compound & symmetry & case & method & remark & result \\
\hline
amorphous In-Ga oxide (In:Ga = 2:1) & - & In atom (with a share of the trapped electrons; neighbours O at 2.05, 2.25 and 2.35 Å; H at 2.23 Å; nearest metal In at 2.91 Å; 1.71 Å from the defect) at an O vacancy with one H 2.6 Å away (charge -1; as H on metal; the missing O was bonded to 3 In and 1 Ga; the metals nearest to the vacant site are In at 1.7 Å, Ga at 2.2 Å, In at 2.2 Å, Ga at 2.5 Å and Ga at 3.5 Å) & HSE06 ΔSCF on r2SCAN geometries & not checked against measurements; a learned potential made the glass; metals trap two of the electrons, and in HSE06 such forms are almost never as stable as charge +1; without the cell's charged background, about 0.2 eV higher per unit of positive charge & ΔBE(In 3d) relative to the In mean in the defect-free film -0.12 eV \\
a-InGaZnO (In:Ga:Zn = 3:1:1) & - & In atom (with a share of the trapped electrons; neighbours O at 2.10, 2.16, 2.21, 2.32 and 2.43 Å; nearest metal In at 2.93 Å; 2.58 Å from the defect) at interstitial H (charge -1; as a hydroxyl; nearest metals Ga at 2.5 Å, In at 2.6 Å, In at 2.6 Å, Ga at 2.6 Å and In at 3.1 Å) & LAK ΔSCF on r2SCAN geometries & not checked against measurements; a learned potential made the glass; metals trap two of the electrons, and in HSE06 such forms are almost never as stable as charge +1; without the cell's charged background, about 0.2 eV higher per unit of positive charge & ΔBE(In 3d) relative to the In mean in the defect-free film 0.00 eV \\
low-density a-InGaZnO$_{4}$ model with ρ = 4.75 g·cm⁻³ & - & nearest metal to an H on metal at an O vacancy holding two H (charge 0) & HSE06 ΔSCF on r2SCAN geometries & not checked against measurements; a learned potential made the glass; some sites include a lasting rearrangement of the glass & In 3d BE shift vs. the defect-free film's In mean (highest of 6 sites occupied by In) 0.31 eV; dispersion (1 s.d.) of indium 3d core-level shifts among the 6 such sites occupied by indium 0.18 eV; ΔE$_{B}$(Zn 2p) relative to the Zn average in the defect-free film (mean of 6 sites where the atom is Zn) 0.07 eV; lowest Zn 2p binding energy shift among 6 Zn sites with respect to the Zn average in the defect-free film -0.54 eV; Zn 2p BE shift vs. the defect-free film's Zn mean (highest of 6 sites occupied by Zn) 0.43 eV; dispersion (1 s.d.) of zinc 2p core-level shifts among the 6 such sites occupied by zinc 0.37 eV \\
zinc-blende InP & F-43m & Nb on In's site, charge +2, atom: In with 4 P at 2.54 to 2.66 Å, 4.2 Å from the defect & r2SCAN ΔSCF & such values missed their lab check, which had only other elements; one k-point can split like atoms by about 0.3 eV & In 3d core-level shift relative to the perfect crystal 0.53 eV; In 3d initial-state CLS vs. defect-free bulk 0.56 eV; final-state term of the In 3d CLS (referenced to the defect-free bulk) -0.03 eV \\